Ge3Si5C4 (Pm), +0.8% biaxial strain in the (100) plane
functional: PBE
remark: doubtful
total energy per atom referenced to zero strain: 0.752 meV per atom

AgLa3SiS7 (P63), uniaxially strained by -1.5% along [0001]
functional: PET-OMat-S (machine-learned potential)
total energy per atom referenced to zero strain: 1.301 meV per atom
uniaxial stress (+ tensile, − compressive): -1.232 GPa

Mo2W2S5Se3 (P3m1), (0001) in-plane biaxial strain of +1.2%
functional: GFN1-xTB (tight binding)
remark: doubtful: it relaxed to a cell whose proportions differ from the given one's by over 8%
total energy per atom referenced to zero strain: 3.205 meV per atom
mean in-plane stress σ∥ (positive = tensile): 2.305 GPa

Sn2Au2Ag3Pd (Pm), (010) in-plane biaxial strain of +1%
functional: PET-OMat-S (machine-learned potential)
total energy per atom referenced to zero strain: 1.177 meV per atom
mean in-plane stress σ∥ (positive = tensile): 0.977 GPa

2H-ZnS, uniaxially strained by -1% along [11-20]
functional: LDA
total energy per atom referenced to zero strain: 0.562 meV per atom
uniaxial stress (+ tensile, − compressive): -0.961 GPa

wurtzite SiC, +1% (0001) biaxial strain, out-of-plane dimension fixed
functional: PBE
total energy per atom referenced to zero strain: 3.744 meV per atom
mean in-plane stress σ∥ (positive = tensile): 5.681 GPa

Sn3Cu6Ag6Sb (Pmm2), (001) in-plane biaxial strain of -1.5%
functional: MACE-MPA-0 (machine-learned potential)
total energy per atom referenced to zero strain: 1.893 meV per atom
mean in-plane stress σ∥ (positive = tensile): -1.163 GPa

Mo2W2Nb (Fmmm), (100) in-plane biaxial strain of +2%
functional: PET-MAD-S 1.6 (machine-learned potential)
total energy per atom referenced to zero strain: 13.57 meV per atom
mean in-plane stress σ∥ (positive = tensile): 6.708 GPa

Li2Cs2SiO4 (P-1), (100) in-plane biaxial strain of -2.4%
functional: PBE
total energy per atom referenced to zero strain: 5.009 meV per atom
mean in-plane stress σ∥ (positive = tensile): -1.891 GPa

ScAlO3 (C2/m), +1.6% biaxial strain in the (001) plane
functional: PBE
total energy per atom referenced to zero strain: 5.880 meV per atom
mean in-plane stress σ∥ (positive = tensile): 5.009 GPa

W2S3Se (P-3m1), -1.2% biaxial strain in the (0001) plane
functional: GFN1-xTB (tight binding)
total energy per atom referenced to zero strain: 3.677 meV per atom
mean in-plane stress σ∥ (positive = tensile): -2.882 GPa

Pd4Au3Ag (C2/m), +3% biaxial strain in the (100) plane, other dimensions held
functional: MACE-MPA-0 (machine-learned potential)
total energy per atom referenced to zero strain: 24.93 meV per atom
mean in-plane stress σ∥ (positive = tensile): 7.332 GPa

BN, freestanding sheet, +1.6% in-plane biaxial strain
functional: GFN1-xTB (tight binding)
total energy per atom referenced to zero strain: 15.19 meV per atom
avg. in-plane σ2D (tension > 0): 5.389 N/m

PtRhO4 (Pmmm), (001) in-plane biaxial strain of +2.4%
functional: SevenNet-0 (machine-learned potential)
total energy per atom referenced to zero strain: 20.45 meV per atom
mean in-plane stress σ∥ (positive = tensile): 11.91 GPa

ZrTiCo2Si4 (Pm), +3% biaxial strain in the (100) plane, other dimensions held
functional: CHGNet 0.3.0 (machine-learned potential)
total energy per atom referenced to zero strain: 24.76 meV per atom
mean in-plane stress σ∥ (positive = tensile): 8.675 GPa

ZrTiMo4N6 (P-3m1), +1.5% biaxial strain in the (0001) plane
functional: PET-OMAD-S (machine-learned potential)
total energy per atom referenced to zero strain: 7.334 meV per atom
mean in-plane stress σ∥ (positive = tensile): 7.526 GPa

TiO2 (P6222), +2% (10-10) biaxial strain, out-of-plane dimension fixed
functional: PET-OMat-S (machine-learned potential)
total energy per atom referenced to zero strain: 8.331 meV per atom
mean in-plane stress σ∥ (positive = tensile): 3.264 GPa

Mg4CaBaP4 (P2/m), (100) in-plane biaxial strain of +2%
functional: MACE-MPA-0 (machine-learned potential)
total energy per atom referenced to zero strain: 7.155 meV per atom
mean in-plane stress σ∥ (positive = tensile): 2.375 GPa

stannite-type GaZn2CuS4, +1.5% axial strain along [001] at fixed cross-section
functional: PBEsol
total energy per atom referenced to zero strain: 1.363 meV per atom
uniaxial stress (+ tensile, − compressive): 1.661 GPa

CdI2, sheet, -0.8% biaxial strain in its plane
functional: PBEsol
total energy per atom referenced to zero strain: 0.785 meV per atom
avg. in-plane σ2D (tension > 0): -0.296 N/m

HfZrO4 (Pc), +1% biaxial strain in the (010) plane
functional: SevenNet-l3i5 (machine-learned potential)
total energy per atom referenced to zero strain: 1.869 meV per atom
mean in-plane stress σ∥ (positive = tensile): 2.551 GPa

CdAu6Li (P4/mmm), shear strain of +4.5% between the [110] and [001] directions
functional: SevenNet-0 (machine-learned potential)
total energy per atom referenced to zero strain: 0.620 meV per atom
τ_shear: 0.283 GPa

Mg6CoNi2 (P2), +1% biaxial strain in the (001) plane
functional: EAM (force field)
remark: doubtful: it relaxed to a cell whose proportions differ from the given one's by over 8%
total energy per atom referenced to zero strain: 0.952 meV per atom
mean in-plane stress σ∥ (positive = tensile): 0.778 GPa

Al3As2Sb (Imm2), +2% (001) biaxial strain, out-of-plane dimension fixed
functional: r²SCAN+D3(BJ)
total energy per atom referenced to zero strain: 9.174 meV per atom
mean in-plane stress σ∥ (positive = tensile): 2.921 GPa

MoWS3Se (P3m1), (0001) in-plane biaxial strain of +0.8%
functional: LDA
total energy per atom referenced to zero strain: 1.777 meV per atom
mean in-plane stress σ∥ (positive = tensile): 2.251 GPa

α-Ti, uniaxially strained by +1% along [1-100]
functional: MEAM (force field)
total energy per atom referenced to zero strain: 0.662 meV per atom
uniaxial stress (+ tensile, − compressive): 1.199 GPa

Mo2SeTe3 (P3m1), uniaxially strained by +2% along [11-20]
functional: PBE+D3(BJ)
total energy per atom referenced to zero strain: 3.626 meV per atom
uniaxial stress (+ tensile, − compressive): 2.476 GPa

Ga2In2As3Sb (Pm), +3% (001) biaxial strain, out-of-plane dimension fixed
functional: PET-MAD-S 1.6 (machine-learned potential)
total energy per atom referenced to zero strain: 18.17 meV per atom
mean in-plane stress σ∥ (positive = tensile): 3.398 GPa

Zn3MgTe4 (Amm2), (001) in-plane biaxial strain of +0.75%
functional: r²SCAN
total energy per atom referenced to zero strain: 0.573 meV per atom
mean in-plane stress σ∥ (positive = tensile): 0.430 GPa

Bi3SbSe3Te3 (Cm), +3% (001) biaxial strain, out-of-plane dimension fixed
functional: r²SCAN
total energy per atom referenced to zero strain: 8.526 meV per atom
mean in-plane stress σ∥ (positive = tensile): 1.275 GPa

In2AlGaO6 (Cm), +1.5% biaxial strain in the (100) plane
functional: PET-OMat-S (machine-learned potential)
total energy per atom referenced to zero strain: 1.890 meV per atom
mean in-plane stress σ∥ (positive = tensile): 2.165 GPa

Sb2AsPO10 (C2), uniaxially strained by -0.75% along [001]
functional: PBE
total energy per atom referenced to zero strain: 0.645 meV per atom
uniaxial stress (+ tensile, − compressive): -1.673 GPa